Compound & System & Theory & Remark & Isotropic 14N hyperfine parameter at the most spin-polarized atom in charge state +4 [MHz] \\
\hline
N on O's site with added H near the interface of amorphous SiO2 on amorphous InGaZnO4 & 1.3 Å into the amorphous InGaZnO4 from interface 1 & HSE06 & one site in one model; the passivant doesn't stay bonded at the defect; this method missed its lab check & 29.4 \\
an O vacancy with added N near the interface of amorphous Al2O3 on amorphous InGaZnO4 & 1.2 Å into the amorphous Al2O3 from interface 1 & HSE06 & one site in one model; the passivant doesn't stay bonded at the defect; its depth differs with its charge; this method missed its lab check & 17.6 \\
V_O–N complex near the a-Al2O3/bixbyite In2O3(001) interface & 1.2 Å deep in a-Al2O3, measured from interface 1 & HSE06 & one site in one model; this method missed its lab check & 41.0 \\